DFT results

At the LAK on r2SCAN geometries level, a Zn atom (bonded to 5 O; to 4 O without the defect; 3.82 Å from the defect) at interstitial H (charge -1; as H on metal; nearest metals Zn at 1.8 Å, In at 1.8 Å, In at 2.6 Å, In at 3.2 Å and Ga at 3.3 Å) in amorphous InGaZnO4 (remark: such values missed their lab check; a learned potential made the glass; usually not the lowest form at this charge; includes a lasting rearrangement of the glass) shows a C_Q (e²qQ/h) of ⁶⁷Zn of -23.2 MHz.